First-principles data

We ran r2SCAN on Sb migration by the vacancy mechanism in Ti2AlN (P63/mmc) (on Al's site, paired with a vacancy of Al) and found that its magnetic moment of Sb (at the transition state) is 0 μB, its relaxation volume (at the transition state) is 4.4 Å³, its shortest Sb-Al distance (at the transition state) is 2.82 Å and its shortest Sb-Ti distance (at the transition state) is 2.82 Å.
We ran r2SCAN on vacancy-mediated antimony diffusion in ZrC (Fm-3m, cubic) (substitutional on the C site, paired with V_C) and found that its magnetic moment of Sb (in the lowest state) is 0 μB, its relaxation volume (in the lowest state) is 22.8 Å³, its shortest Sb-Zr distance (in the lowest state) is 2.58 Å and its shortest Sb-C distance (in the lowest state) is 3.33 Å.
We ran r2SCAN on antimony hopping between interstitial positions in V2AlC (P6_3/mmc, hexagonal) and found that its magnetic moment of Sb (at the transition state) is 0 μB, its relaxation volume (at the transition state) is 24.6 Å³, its shortest Sb-Al distance (at the transition state) is 2.47 Å and its shortest Sb-V distance (at the transition state) is 2.55 Å.